Computed values

According to r2SCAN meta-GGA, an O atom (of a hydroxyl; neighbours Zn at 2.16 Å (which has 4 O), Zn at 2.19 Å (4 O), Zn at 2.19 Å (4 O); H at 0.974 Å; 0.97 Å from the defect) at interstitial H (charge -1; as a hydroxyl; nearest metals Zn at 2.3 Å, Zn at 2.5 Å, Zn at 2.8 Å, Zn at 3.0 Å and Zn at 3.4 Å) in amorphous Ga-Zn oxide (Ga:Zn = 1:5) (remark: such values missed their lab check; a learned potential made the glass; metals trap two of the electrons, and in HSE06 such forms are almost never as stable as charge +1; includes a lasting rearrangement of the glass) has a ¹⁷O quadrupolar coupling constant C_Q of -5.52 MHz and an electric-field-gradient (EFG) asymmetry η of 0.33. According to r2SCAN meta-GGA, an O atom (bonded to 2 Ga and 1 Zn; 3.95 Å from the defect) at an O vacancy (charge +2; the missing O was bonded to 2 Ga and 1 Zn; nearest metals Zn at 1.9 Å, Ga at 2.5 Å, Ga at 2.8 Å, Ga at 2.8 Å and Ga at 3.2 Å) in amorphous Ga-Zn-O with Ga:Zn = 2:1 (remark: such values missed their lab check; a learned potential made the glass) has a ¹⁷O quadrupolar coupling constant C_Q of 4.80 MHz and an electric-field-gradient (EFG) asymmetry η of 0.79. According to r2SCAN meta-GGA, an O atom (neighbours Ga at 1.86 Å (which has 4 O), Ga at 1.96 Å (4 O), Zn at 2.06 Å (5 O), Ga at 2.13 Å (6 O); 2.61 Å from the defect) at an O vacancy holding one H (charge +1; as H on metal; the missing O was bonded to 3 Ga; nearest metals Ga at 1.8 Å, Ga at 2.1 Å, Ga at 2.9 Å, Ga at 3.1 Å and Ga at 3.7 Å) in amorphous Ga-Zn-O with Ga:Zn = 5:1 (remark: such values missed their lab check; a learned potential made the glass; includes a lasting rearrangement of the glass) has a ¹⁷O quadrupolar coupling constant C_Q of 2.93 MHz and an electric-field-gradient (EFG) asymmetry η of 0.52. At the LAK on r²SCAN geometries level, an O atom (bonded to 4 Zn; to 1 In and 4 Zn without the defect; 2.63 Å from the defect) at an O vacancy holding one H (charge -1; as H on metal; the missing O was bonded to 3 Zn; nearest metals Zn at 1.7 Å, Zn at 1.7 Å, Zn at 2.8 Å, Zn at 3.1 Å and In at 3.1 Å) in amorphous In-Zn-O with In:Zn = 1:2 (remark: such values missed their lab check; a learned potential made the glass; it may ionize in a larger cell; metals trap two of the electrons, and in HSE06 such forms are almost never as stable as charge +1; includes a lasting rearrangement of the glass; the sign means little, as η is near 1) shows a ¹⁷O quadrupolar coupling constant C_Q of 2.10 MHz. At the r2SCAN meta-GGA level, an O atom (bonded to 2 In and 1 Ga; 3.47 Å from the defect) at interstitial H (charge +1; as a hydroxyl; nearest metals Ga at 2.5 Å, Ga at 2.5 Å, Zn at 2.9 Å, In at 3.0 Å and In at 3.9 Å) in a-InGaZnO (In:Ga:Zn = 1:2:1) (remark: such values missed their lab check; a learned potential made the glass) shows a ¹⁷O quadrupolar coupling constant C_Q of 5.72 MHz and an electric-field-gradient (EFG) asymmetry η of 0.26. At the LAK on r²SCAN geometries level, an O atom (bonded to 1 In, 1 Ga and 2 Zn; 3.22 Å from the defect) at interstitial H (charge +1; as a hydroxyl; nearest metals Zn at 2.4 Å, Zn at 2.5 Å, In at 2.5 Å, Ga at 2.7 Å and In at 2.7 Å) in amorphous In-Ga-Zn oxide (In:Ga:Zn = 2:1:3) (remark: such values missed their lab check; a learned potential made the glass; includes a lasting rearrangement of the glass) shows a ¹⁷O quadrupolar coupling constant C_Q of -2.65 MHz. At the LAK on r²SCAN geometries level, an O atom (bonded to 3 In and 1 Ga; 2.84 Å from the defect) at interstitial H (charge -1; as a hydroxyl; nearest metals Ga at 2.4 Å, In at 2.5 Å, In at 2.8 Å, In at 3.0 Å and In at 3.6 Å) in a-InGaZnO (In:Ga:Zn = 3:2:1) (remark: such values missed their lab check; a learned potential made the glass; it may ionize in a larger cell; metals trap two of the electrons, and in HSE06 such forms are almost never as stable as charge +1; the sign means little, as η is near 1) shows a ¹⁷O quadrupolar coupling constant C_Q of -1.96 MHz. According to HSE06 on r²SCAN geometries, an O atom (bonded to 3 Ga; 3.45 Å from the defect) at interstitial H (charge +1; as a hydroxyl; nearest metals Ga at 2.5 Å, Ga at 2.5 Å, Ga at 2.8 Å, Ga at 2.8 Å and In at 3.0 Å) in a-InGaZnO (In:Ga:Zn = 1:4:1) (remark: such values missed their lab check; a learned potential made the glass) has a ¹⁷O quadrupolar coupling constant C_Q of 6.42 MHz. At the r2SCAN meta-GGA level, an O atom (bonded to 2 Ga and 1 Zn; 1.93 Å from the defect) at an O vacancy (charge +2; the missing O was bonded to 1 Ga and 3 Zn; nearest metals Ga at 2.2 Å, Zn at 2.7 Å, Zn at 2.8 Å, Zn at 2.8 Å and Zn at 3.1 Å) in amorphous Ga-Zn oxide (Ga:Zn = 1:1) (remark: such values missed their lab check; a learned potential made the glass; includes a lasting rearrangement of the glass; the sign means little, as η is near 1) shows a ¹⁷O quadrupolar coupling constant C_Q of -4.45 MHz and an electric-field-gradient (EFG) asymmetry η of 0.98. According to r2SCAN meta-GGA, an O atom (bonded to 3 In and 1 Zn; 3.43 Å from the defect) at an O vacancy holding one H (charge +1; as H on metal; the missing O was bonded to 3 In; nearest metals In at 2.0 Å, In at 2.0 Å, In at 2.2 Å, Zn at 3.3 Å and In at 3.6 Å) in amorphous In-Zn-O with In:Zn = 5:1 (remark: such values missed their lab check; a learned potential made the glass) has a ¹⁷O quadrupolar coupling constant C_Q of 2.32 MHz and an electric-field-gradient (EFG) asymmetry η of 0.57. At the r2SCAN meta-GGA level, an O atom (bonded to 3 In and 1 Ga; to 2 In and 1 Ga without the defect; 3.25 Å from the defect) at an O vacancy holding one H (charge -1; as H on metal; the missing O was bonded to 2 In and 1 Ga; nearest metals Ga at 1.6 Å, In at 1.9 Å, In at 2.4 Å, In at 3.1 Å and Ga at 3.1 Å) in amorphous In-Ga-O with In:Ga = 2:1 (remark: such values missed their lab check; a learned potential made the glass; metals trap two of the electrons, and in HSE06 such forms are almost never as stable as charge +1) shows a ¹⁷O quadrupolar coupling constant C_Q of 2.94 MHz and an electric-field-gradient (EFG) asymmetry η of 0.18. At the r2SCAN meta-GGA level, an O atom (bonded to 3 Ga; 2.07 Å from the defect) at interstitial H (charge +1; as a hydroxyl; nearest metals Ga at 2.3 Å, Ga at 2.5 Å, Ga at 2.5 Å, Ga at 2.7 Å and Ga at 3.2 Å) in amorphous In-Ga-O with In:Ga = 1:5 (remark: such values missed their lab check; a learned potential made the glass; the sign means little, as η is near 1) shows a ¹⁷O quadrupolar coupling constant C_Q of -4.05 MHz and an electric-field-gradient (EFG) asymmetry η of 0.99. According to HSE06 on r²SCAN geometries, an O atom (bonded to 2 In, 1 Ga and 1 Zn; to 2 In and 1 Ga without the defect; 2.63 Å from the defect) at an O vacancy holding two H (charge 0; as two H on metals; the missing O was bonded to 2 In and 2 Zn; nearest metals In at 2.0 Å, Zn at 2.0 Å, Zn at 2.2 Å, In at 2.7 Å and Ga at 3.3 Å) in amorphous InGaZnO4 generated with a cooling rate of 3 K/ps (remark: such values missed their lab check; a learned potential made the glass) has a ¹⁷O quadrupolar coupling constant C_Q of 3.63 MHz. According to LAK on r²SCAN geometries, an O atom (bonded to 3 Ga; 3.66 Å from the defect) (the lower in coupling of 2 such) at interstitial H (charge -1; as a hydroxyl; nearest metals Ga at 2.4 Å, Ga at 2.4 Å, Ga at 2.5 Å, Ga at 2.7 Å and In at 2.9 Å) in amorphous In-Ga-O with In:Ga = 1:2 (remark: such values missed their lab check; a learned potential made the glass; metals trap two of the electrons, and in HSE06 such forms are almost never as stable as charge +1; includes a lasting rearrangement of the glass) has a ¹⁷O quadrupolar coupling constant C_Q of 4.56 MHz. According to LAK on r²SCAN geometries, an O atom (bonded to 4 In; 2.84 Å from the defect) at an O vacancy (charge +2; the missing O was bonded to 3 In and 1 Zn; nearest metals In at 2.3 Å, In at 2.5 Å, In at 2.6 Å, In at 2.8 Å and Zn at 2.9 Å) in amorphous In-Zn oxide (In:Zn = 2:1) (remark: such values missed their lab check; a learned potential made the glass; includes a lasting rearrangement of the glass) has a ¹⁷O quadrupolar coupling constant C_Q of -2.07 MHz. According to LAK on r²SCAN geometries, an O atom (bonded to 2 In and 1 Ga; 3.18 Å from the defect) at interstitial H (charge +1; as a hydroxyl; nearest metals Ga at 2.5 Å, In at 2.6 Å, In at 2.6 Å, In at 2.8 Å and Zn at 3.2 Å) in a-InGaZnO (In:Ga:Zn = 2:3:1) (remark: such values missed their lab check; a learned potential made the glass; includes a lasting rearrangement of the glass) has a ¹⁷O quadrupolar coupling constant C_Q of 4.96 MHz. According to HSE06 on r²SCAN geometries, an O atom (bonded to 3 Ga; 2.86 Å from the defect) (the higher in coupling of 2 such) at interstitial H (charge +1; as a hydroxyl; nearest metals Ga at 2.5 Å, Ga at 2.5 Å, Ga at 2.8 Å, Ga at 2.9 Å and Ga at 3.2 Å) in amorphous Ga2O3 (remark: such values missed their lab check; a learned potential made the glass; includes a lasting rearrangement of the glass) has a ¹⁷O quadrupolar coupling constant C_Q of 6.65 MHz. According to r²SCAN with semicore states, an O atom (bonded to 4 In at 2.09 to 2.37 Å) in a-InGaZnO (In:Ga:Zn = 5:1:6) (defect-free, quenched sample 7) (remark: such values missed their lab check; a learned potential made the glass) has a ¹⁷O quadrupolar coupling constant C_Q of 2.90 MHz.